Simulation summary

Calculations on gaseous In(OMe) (name: methoxoindium) with ωB97M-V without VV10//ωB97X-D3(BJ) (remark: not checked against measurements) yield an isotropic static electronic polarizability of 9.33 Å³.

Calculations on the gas-phase dissociation Hf(EtCp) → Hf + EtCp with ωB97M-V//ωB97X-D3(BJ) (remark: not checked against measurements; an atom's spin-orbit lowering may be too small) yield a bond dissociation energy at 0 K of 4.16 eV.